Simulation summary

When the elementary step SiI$_2$N(C(CH$_3$)(NCH$_3$))(CH$_3$)* → SiI$_2$* + Me-amd* over Si-terminated RhSi(011) (structure type MnP, b < a < c setting) (Me-amd: N,N'-dimethylacetamidinate) is calculated with RPBE//rev-vdW-DF2 (remark: not checked against measurements), the energy of reaction with all species adsorbed separately is -0.63 eV.
When Si on Ru's site in B2 RuAl (Pm-3m) is calculated with DFT-PBEsol (remark: not checked against measurements), the defect relaxation volume is 1.4 Å³, the dE_f/dε for biaxial strain in the (001) plane, tension positive is -20 meV/% and the strain derivative of the defect formation energy under uniaxial tension along [100] is -7 meV/%.
When an O atom (bonded to 2 In and 1 Ga; 3.19 Å from the defect) at an O vacancy holding one H (charge +1; as H on metal; the missing O was bonded to 3 In and 1 Ga; nearest metals In at 2.1 Å, In at 2.4 Å, In at 2.5 Å, Ga at 3.2 Å and Ga at 3.4 Å) in amorphous In-Ga oxide (In:Ga = 3:1) is calculated with HSE06 on r2SCAN geometries (remark: such values missed their lab check; a learned potential made the glass; includes a lasting rearrangement of the glass), the ¹⁷O C_Q is 5.34 MHz.
We ran binary-encounter-Bethe (BEB) theory on Hartree-Fock orbitals with an ωB97M-V threshold on gaseous MoSCl3 (name: trichlorosulfidomolybdenum) (remark: not checked against measurements; Hartree-Fock's electronic state may differ from DFT's) and found that its peak value of the total electron ionisation cross-section Q$_{ion}$ is 15.9 Å² and its electron energy at which the ionization cross section peaks is 72 eV.